AlSBr in P3m1 was studied in RPA@r2SCAN, where its E$_{form}$ equals -1.43 eV atom⁻¹.
Within WC, TaNb2W5 in Amm2 (remark: doubtful: it includes the strain energy of another functional's geometry) is found to have an E$_{form}$ of -0.08 eV atom⁻¹.
Within mBEEF, CsGeBiBr$_{6}$ in P312 is found to have a m$_{e}$* of 0.82 m_0.
Within hybrid DFT (HSE06), SrSiOSe$_{2}$ in P2$_{1}$2$_{1}$2$_{1}$ is found to have a m$_{e}$* of 0.38 m_0.